* wurtzite BeO (P63mc), interstitial Ti: DD-RSH-CAM (remark: a lower state may be missing; the guest may have taken a host atom's site; this method missed its lab check on levels) zero-phonon line for electron capture in charge state +3 6.58 eV, lattice reorganization energy λ (e⁻ capture, initial q = +3) 1.52 eV, average phonon energy ⟨ħω⟩ for electron trapping at a defect of charge +3 101 meV, lower bound on the Huang–Rhys factor S for electron capture in charge state +3 15.1, classical NMP barrier (e⁻ capture, initial charge state +3) 4.22 eV, emission peak energy for radiative electron capture in charge state +3 5.06 eV
* aluminium nitride, O–Ge complex (O_N–Ge_Al), spin-1/2 center with charge -1 and roughly C1 symmetry: HSE (remark: this charge is never the stable one) total net spin on aluminum atoms 0.30 electrons, total net spin on germanium atoms 0.34 electrons, total net spin on nitrogen atoms 0.33 electrons, total net spin on oxygen atoms 0.02 electrons
* amorphous InZnO_x (In/Zn = 1/5), O atom (bonded to 1 In and 3 Zn; 3.76 Å from the defect) at interstitial H (charge -1; as a hydroxyl; nearest metals Zn at 2.3 Å, Zn at 2.3 Å, Zn at 2.5 Å, Zn at 2.5 Å and In at 2.6 Å): r²SCAN (remark: not checked against measurements; a learned potential made the glass; it may ionize in a larger cell; metals trap two of the electrons, and in HSE06 such forms are almost never as stable as charge +1; without the cell's charged background, about 0.2 eV higher per unit of positive charge; with the core hole its sign may differ) O 1s binding energy shift without final-state effects, relative to the O average in the defect-free film -0.18 eV, defect-induced initial-state shift in the O 1s binding energy of the same atom -0.06 eV
* α-cristobalite SiO2(101) surface with 4.9 single silanol groups per nm², gain peak (mostly the O-H stretch of hydrogen-bonded OH bonded to Si) in the infrared difference spectrum (after less before, reacting groups only, field normal to the surface, 20 cm-1 line width) of the step Hf-O-H* + TiCl4 → Hf-O-TiCl3* + HCl (earlier: HfCl4 binds at O-H and loses Cl as HCl, then H2O replaces the grafted group's Cl with OH, releasing HCl (three times)), slab model with a cell area of 1.6 nm²: r2SCAN+rVV10 (remark: such values missed their lab check in r2SCAN+rVV10; the product may have lower forms) vibrational frequency in the harmonic approximation 3528 cm⁻¹